Calculated properties

crystal; space group; case; theory; remark; result
monoclinic Ag-In compound Ag2In3; C2/m, no. 12; -; MACE-MPA-0 (machine-learned potential); without LO-TO splitting; highest optical phonon frequency at Γ 120 1/cm
calcium gallium silicide (Ca3Ga4Si2); -; (110)-cut slab, approximately 8 Å thick, indexed in the unit cell of the ordered structure; MS0; -; calculated band gap Eg 0.00 eV
orthorhombic ordered SrSn0.75Si0.125Ge0.125; Fmm2, no. 42; -; MACE-MPA-0 (machine-learned potential); -; "isotropic shear modulus μ (Hill approximation) 21.24 GPa; isotropic Young's modulus in the Voigt–Reuss–Hill (VRH) scheme 52.90 GPa; largest normal-mode wavenumber at the simulation cell's Brillouin-zone center 203.3 1/cm; excess enthalpy over a mechanical mixture of Pmm2 Sr4Sn3Si and Pmm2 Sr4Sn3Ge -0.883 meV atom⁻¹; νH 0.245; polycrystalline P-wave velocity 3.657 km/s"
orthorhombic La-Au-Zn compound LaAuZn2; Cmcm, no. 63; -; hybrid DFT (HSE06); -; calculated band gap Eg 0.00 eV
M-type gadolinium orthotantalate; -; Bi_Ta defect, 1 of 4 replaced; MS1; doubtful: it includes the strain energy of another functional's geometry; substitution energy E_sub 7.83 eV
ordered In0.5Ga0.5As; -; (110)-cut slab, about 8 Å thick, with antimony in place of the outermost arsenic; DFT-PBEsol; -; calculated band gap Eg 0.56 eV
CrIrAl2; Fm-3m; (110) surface, 4.2 Å film; DFT-PBEsol; -; specific surface energy 2.06 J/m2
(001) K2NiF4-type C2S surface; I4/mmm, no. 139; 17.4 Å thick; HISS; doubtful: it includes the strain energy of another functional's geometry; specific surface energy 0.85 J/m2
CaCuAl; -; (100) film, about 14 Å thick (on the ordered crystal's own axes), with Ag for the outermost Cu; DFT (r2SCAN); -; work function 3.92 eV
hexagonal La-Y-Sn compound La3Y2Sn3; P63/mcm, no. 193; neutral Va_Sn defect, 32-atom simulation cell, with respect to the elemental phases; hybrid DFT (HSE06); doubtful: it includes the strain energy of another functional's geometry; energy of formation 3.49 eV
PtPS; P213; Se substituting for S, 1 in 16; hybrid DFT (HSE06); -; near-Fermi-level density of states (DOS, window half-width ≈ 0.4 eV) 0.387 states/eV per atom
platinum palladium telluride (Pt2PdTe6); -; (11-20)-cut slab, approximately 10 Å in thickness, {10-10}-oriented in the parent hexagonal frame, sulfur in place of the outermost tellurium; hybrid DFT (HSE06); -; calculated band gap Eg 0.00 eV